Calculated properties

HSE12s run on SnSiO4 [P4122] finished: calculated band gap = 5.03 eV